Q: What does HSE06 give for Ba4SbS2 in P21/m?
A: The mean density of states in a window of roughly ±0.4 eV centred on E<sub>F</sub> is 0.490 states/eV per atom.

Q: What does LDA give for the point defect La<sub>U</sub> in AuCu3-type Tl<sub>3</sub>U (1/8 substitution)?
A: The mean density of states in a window of roughly ±0.4 eV centred on E<sub>F</sub> is 1.647 states/eV per atom, the spin polarization around the Fermi energy is 7.23 %, the total spin magnetic moment of the cell is 3.212 Bohr magnetons and the largest atomic spin magnetic moment is 2.491 Bohr magnetons.

Q: What does LDA give for ScTe in Fm-3m?
A: The mean density of states in a window of roughly ±0.4 eV centred on E<sub>F</sub> is 0.853 states/eV per atom.

Q: What does HSEsol give for the neutral point defect O<sub>i</sub> in Bi<sub>2</sub>NiTi<sub>6</sub> in P31m (simulation box of 27 atoms)?
A: The mean density of states in a window of roughly ±0.4 eV centred on E<sub>F</sub> is 0.574 states/eV per atom.

Q: What does r²SCAN+rVV10 give for the point defect P<sub>Se</sub> in PtTaSe<sub>2</sub>Te<sub>2</sub> in P-3m1 (1/8 substitution)?
A: The mean density of states in a window of roughly ±0.4 eV centred on E<sub>F</sub> is 0.363 states/eV per atom.

Task: estimate the HSE06 result for the point defect Mg<sub>Si</sub> (site 5 of 6) in Si<sub>3</sub>C in P-1 (1/24 substitution).
Answer: mean density of states in a window of roughly ±0.4 eV centred on E<sub>F</sub> 0.096 states/eV per atom

Task: estimate the PBEsol result for the neutral point defect Ge<sub>i</sub> in Ga<sub>2</sub>LaGe<sub>2</sub> in P-3m1 (simulation box of 30 atoms).
Answer: mean density of states in a window of roughly ±0.4 eV centred on E<sub>F</sub> 0.345 states/eV per atom

Q: What does PBEsol give for Sc<sub>4</sub>AsTe<sub>4</sub> in I4/m?
A: The mean density of states in a window of roughly ±0.4 eV centred on E<sub>F</sub> is 0.372 states/eV per atom, the Voigt–Reuss–Hill shear modulus is 35.48 GPa, the VRH-averaged elastic modulus E is 87.49 GPa, the elastic stiffness c11 is 117.0 GPa, the elastic stiffness c12 is 23.15 GPa and the elastic stiffness c13 is 17.43 GPa.

Task: estimate the r²SCAN result for the point defect Ag<sub>Rh</sub> (site 1 of 5) in Rh<sub>12</sub>Ir<sub>3</sub>Fe in P4/mmm (8.33% Ag substitution).
Answer: mean density of states in a window of roughly ±0.4 eV centred on E<sub>F</sub> 1.141 states/eV per atom, spin polarization around the Fermi energy -0.60 %, total spin magnetic moment of the cell 4.412 Bohr magnetons and largest atomic spin magnetic moment 3.433 Bohr magnetons

Q: What does LDA give for the point defect Nb<sub>Ru</sub> in B2 RuTi (25% Nb substitution)?
A: The mean density of states in a window of roughly ±0.4 eV centred on E<sub>F</sub> is 0.864 states/eV per atom.

Task: estimate the r²SCAN result for the point defect Si<sub>Rh</sub> in L12 Rh<sub>3</sub>Nb (8.33% Si substitution).
Answer: mean density of states in a window of roughly ±0.4 eV centred on E<sub>F</sub> 0.450 states/eV per atom

Q: What does LAK give for InPd<sub>3</sub> in Fmmm?
A: The mean density of states in a window of roughly ±0.4 eV centred on E<sub>F</sub> is 0.463 states/eV per atom.

Q: What does r²SCAN give for the point defect As<sub>Ge</sub> (site 1 of 4) in Ti<sub>5</sub>Zr<sub>5</sub>Ge<sub>6</sub> in Amm2 (1/12 substitution)?
A: The mean density of states in a window of roughly ±0.4 eV centred on E<sub>F</sub> is 0.594 states/eV per atom.

Q: What does HSE06 give for Sc<sub>7</sub>As<sub>2</sub>Te<sub>2</sub> in Imm2 (remark: doubtful: the average over energy may be far from the value at the Fermi level itself, and can even change the other way)?
A: The mean density of states in a window of roughly ±0.4 eV centred on E<sub>F</sub> is 0.537 states/eV per atom.

Q: What does HSE06 give for a neutral V-on-Mo antisite in V5Mo in P-3m1 (36-atom cell)?
A: The mean density of states in a window of roughly ±0.4 eV centred on E<sub>F</sub> is 1.094 states/eV per atom.

Q: What does r²SCAN give for the point defect Sn<sub>Si</sub> (6-fold site) in Zr<sub>10</sub>Si<sub>7</sub> in P-31m (1/21 substitution)?
A: The mean density of states in a window of roughly ±0.4 eV centred on E<sub>F</sub> is 0.575 states/eV per atom.

Q: What does LDA give for Ru substituting for Fe (site 5 of 5) in Fe5Co7 in P3m1 (20% Ru) (remark: doubtful)?
A: The mean density of states in a window of roughly ±0.4 eV centred on E<sub>F</sub> is 1.567 states/eV per atom, the spin polarization around the Fermi energy is 2.90 %, the total spin magnetic moment of the cell is 9.825 Bohr magnetons and the largest atomic spin magnetic moment is 1.849 Bohr magnetons.

Task: estimate the HSE06 result for the neutral point defect Va<sub>Sb</sub> (5-fold site) in InIr<sub>4</sub>Sr<sub>2</sub>Sb<sub>3</sub> in P-4m2 (simulation box of 40 atoms).
Answer: mean density of states in a window of roughly ±0.4 eV centred on E<sub>F</sub> 0.422 states/eV per atom

Q: What does r²SCAN give for Ag substituting for Ni (next to 4 Mn, 4 Ni and 4 Pt) in Mn3Co2Pt3Ni4 in P4mm (25% Ag)?
A: The mean density of states in a window of roughly ±0.4 eV centred on E<sub>F</sub> is 0.564 states/eV per atom, the spin polarization around the Fermi energy is -38.95 %, the total spin magnetic moment of the cell is 18.44 Bohr magnetons and the largest atomic spin magnetic moment is 4.116 Bohr magnetons.

Task: estimate the r²SCAN+D3(BJ)-ATM result for the point defect C<sub>N</sub> (site 1 of 8) in TiZrN<sub>2</sub> in P4mm (6.25% C substitution).
Answer: mean density of states in a window of roughly ±0.4 eV centred on E<sub>F</sub> 0.390 states/eV per atom

Task: estimate the MS-PBEl result for Mn4ZrTiSe8 in P-1.
Answer: mean density of states in a window of roughly ±0.4 eV centred on E<sub>F</sub> 0.309 states/eV per atom, spin polarization around the Fermi energy 73.02 % and largest atomic spin magnetic moment 4.327 Bohr magnetons

Task: estimate the r²SCAN+SOC result for the point defect Nb<sub>Hf</sub> in ZrHf<sub>3</sub>C<sub>2</sub> in R-3m (1/12 substitution).
Answer: mean density of states in a window of roughly ±0.4 eV centred on E<sub>F</sub> 0.543 states/eV per atom

Task: estimate the LDA result for the neutral point defect Ag<sub>i</sub> in Cu<sub>3</sub>Ag<sub>4</sub> in R3m (simulation box of 28 atoms).
Answer: mean density of states in a window of roughly ±0.4 eV centred on E<sub>F</sub> 0.279 states/eV per atom

Q: What does MS1 give for WAlO4 in Cmmm?
A: The mean density of states in a window of roughly ±0.4 eV centred on E<sub>F</sub> is 0.183 states/eV per atom.

Task: estimate the PBEsol result for the neutral point defect Si<sub>Ag</sub> (site 4 of 4) in Al<sub>8</sub>Ag<sub>4</sub>CaSi in P4mm (simulation box of 28 atoms).
Answer: mean density of states in a window of roughly ±0.4 eV centred on E<sub>F</sub> 0.293 states/eV per atom

Q: What does PBEsol give for a neutral Al vacancy (site 3 of 3) in CoAg3Al3 in R3m (28-atom cell)?
A: The mean density of states in a window of roughly ±0.4 eV centred on E<sub>F</sub> is 0.516 states/eV per atom and the spin polarization around the Fermi energy is -23.29 %.

Q: What does r²SCAN+SOC give for the point defect Nb<sub>Sc</sub> (next to 8 Sc and 4 Zr) in ZrSc<sub>4</sub>Mg in P4/mmm (1/16 substitution)?
A: The mean density of states in a window of roughly ±0.4 eV centred on E<sub>F</sub> is 1.303 states/eV per atom.

Q: What does HSE06 give for the point defect S<sub>P</sub> in Mo<sub>3</sub>P in C2 (1/8 substitution)?
A: The mean density of states in a window of roughly ±0.4 eV centred on E<sub>F</sub> is 0.555 states/eV per atom.

Q: What does rev-vdW-DF2 give for a neutral W-on-Ti antisite (6-fold site) in Ti2W2C3 in R3m (28-atom cell)?
A: The mean density of states in a window of roughly ±0.4 eV centred on E<sub>F</sub> is 0.407 states/eV per atom.

Task: estimate the r²SCAN+SOC result for the neutral point defect Va<sub>Si</sub> in CoLa<sub>2</sub>Si in R3m (simulation box of 28 atoms).
Answer: mean density of states in a window of roughly ±0.4 eV centred on E<sub>F</sub> 1.071 states/eV per atom

Q: What does r²SCAN+D3(BJ)-ATM give for Zn<sub>4</sub>Ba<sub>3</sub>Si<sub>4</sub> in C2/m?
A: The mean density of states in a window of roughly ±0.4 eV centred on E<sub>F</sub> is 0.288 states/eV per atom.

Task: estimate the r²SCAN result for Ba4GaO in Pmn21.
Answer: mean density of states in a window of roughly ±0.4 eV centred on E<sub>F</sub> 0.880 states/eV per atom